First-principles data

Within HISS + transition-state theory with r²SCAN prefactors, an O vacancy holding two H in amorphous InGaZnO4 (cooled at 3 K/ps) (mean over sites) (remark: a learned potential made the glass; not checked against measurements; in r2SCAN it would probably ionise first at some sites) is found to have a log10 of the rate per second for two metal-bound H converting to H$_2$, lowest-barrier path, charge 0, at 100 °C of -6.6, a log10 of the rate per second for two metal-bound H converting to H$_2$, lowest-barrier path, charge 0, at 250 °C of -0.9 and a log10 of the rate per second for two metal-bound H converting to H$_2$, lowest-barrier path, charge 0, at 400 °C of 2.3.
interstitial fluorine in amorphous indium gallium zinc oxide (In:Ga:Zn = 1:3:6) (per-site values, averaged) was studied in HSE06 + transition-state theory with r²SCAN prefactors (remark: a learned potential made the glass; not checked against measurements; a lower hop is often missed; one hop doesn't show how mobile it is; leaves out hops that are too fast for the theory, which lowers the mean), where its log₁₀(k/s⁻¹) for the lowest-barrier F hop to another site, q = -1, 100 °C equals 1.3, its log₁₀(k/s⁻¹) for the lowest-barrier F hop to another site, q = -1, 250 °C equals 4.7 and its log₁₀(k/s⁻¹) for the lowest-barrier F hop to another site, q = -1, 400 °C equals 6.5.
interstitial H in amorphous In-Sb oxide (In:Sb = 5:1) (mean over sites) was studied in DD-PBE0 + transition-state theory with r²SCAN prefactors (remark: a learned potential made the glass; not checked against measurements; in r2SCAN it would probably ionise first at some sites), where its log10 rate constant (s⁻¹) at 100 °C for M–H → M′–H transfer over the lowest barrier, q = -1 equals 5.7, its log10 rate constant (s⁻¹) at 250 °C for M–H → M′–H transfer over the lowest barrier, q = -1 equals 7.8 and its log10 rate constant (s⁻¹) at 400 °C for M–H → M′–H transfer over the lowest barrier, q = -1 equals 9.0.
H_i defect in amorphous In-Ga oxide, cation ratio In:Ga = 1:5 (per-site values, averaged) was studied in HSE06 + transition-state theory with r²SCAN prefactors (remark: a learned potential made the glass; not checked against measurements; a larger cell would probably lower r2SCAN's barrier at some sites), where its common logarithm of the jump frequency in s⁻¹, lowest-barrier step from H on a metal to a hydroxyl group, charge -1, 100 °C equals -1.9.
Within HISS + transition-state theory with r²SCAN prefactors, H_i defect in amorphous In-Si oxide, cation ratio In:Si = 14:1 (per-site values, averaged) (remark: a learned potential made the glass; not checked against measurements; in r2SCAN it would probably ionise first at some sites) is found to have a log10 rate constant (s⁻¹) at 100 °C for M–H → M′–H transfer over the lowest barrier, q = -1 of 1.6, a log10 rate constant (s⁻¹) at 250 °C for M–H → M′–H transfer over the lowest barrier, q = -1 of 4.9 and a log10 rate constant (s⁻¹) at 400 °C for M–H → M′–H transfer over the lowest barrier, q = -1 of 6.8.
interstitial oxygen in amorphous indium gallium zinc oxide (In:Ga:Zn = 1:1:2) (per-site values, averaged) was studied in HISS + transition-state theory with r²SCAN prefactors (remark: a learned potential made the glass; not checked against measurements; it may sooner change its charge at most sites; a lower hop is often missed), where its lg of the lowest-barrier O-O bond exchange rate to another O pair in s⁻¹, charge 0, at 100 °C equals -10.7, its lg of the lowest-barrier O-O bond exchange rate to another O pair in s⁻¹, charge 0, at 250 °C equals -3.9 and its lg of the lowest-barrier O-O bond exchange rate to another O pair in s⁻¹, charge 0, at 400 °C equals -0.1.
F_i defect in amorphous In-Zn oxide, cation ratio In:Zn = 1:1 (per-site values, averaged) was studied in HSE06 (relaxed in HSE06) + transition-state theory with r²SCAN prefactors (remark: a learned potential made the glass; not checked against measurements; a lower hop is often missed; one hop doesn't show how mobile it is; leaves out hops that are too fast for the theory, which lowers the mean), where its log₁₀(k/s⁻¹) for the lowest-barrier F hop to another site, q = -1, 100 °C equals -1.5, its log₁₀(k/s⁻¹) for the lowest-barrier F hop to another site, q = -1, 250 °C equals 2.5 and its log₁₀(k/s⁻¹) for the lowest-barrier F hop to another site, q = -1, 400 °C equals 4.7.
interstitial O in amorphous In-Zn oxide (In:Zn = 5:1) (mean over sites) was studied in HSE06 + transition-state theory with r²SCAN prefactors (remark: a learned potential made the glass; not checked against measurements; it may sooner change its charge at most sites; a lower hop is often missed), where its lg of the lowest-barrier O-O bond exchange rate to another O pair in s⁻¹, charge 0, at 100 °C equals -7.0, its lg of the lowest-barrier O-O bond exchange rate to another O pair in s⁻¹, charge 0, at 250 °C equals -1.3 and its lg of the lowest-barrier O-O bond exchange rate to another O pair in s⁻¹, charge 0, at 400 °C equals 2.0.